Computed values

Task: estimate the r2SCAN result for ZrTi in Pmc2$_{1}$.
Answer: real part ε$_{1}$ of the complex permittivity for 633 nm light -1.5 and imaginary part of the relative permittivity at 633 nm 27

Task: estimate the r2SCAN result for La$_{2}$GeSi$_{2}$ in C2/m.
Answer: real part ε$_{1}$ of the complex permittivity for 633 nm light -2.3 and imaginary part of the relative permittivity at 633 nm 18